Calculated properties

Crystal & Symmetry & System & Theory & Remark & Initial-state ΔE$_B$(O 1s), defective minus perfect crystal, for a single atom 3.3 Å from the defect centre (lower signed value of 2 site types there) [eV] & Initial-state chemical shift of the oxygen 1s binding energy, referenced to the perfect lattice, for the atom with the higher value of 2 distinct kinds lying 3.3 Å from the centre of the defect [eV] & Initial-state ΔE$_B$(O 1s), defective minus perfect crystal, for a single atom 3.4 Å from the defect centre (lower signed value of 2 site types there) [eV] & Initial-state chemical shift of the oxygen 1s binding energy, referenced to the perfect lattice, for the atom with the higher value of 2 distinct kinds lying 3.4 Å from the centre of the defect [eV] \\
\hline
β-gallium(III) oxide & #12 & Ti-for-Ga substitution neighboring a Zn-for-Ga substitution, defect charge 0, Ga site with CN = 6, host d(Ga–O) = 1.94–2.07 Å & r2SCAN & such values missed their lab check & -0.48 & 0.44 & -0.37 & 0.01 \\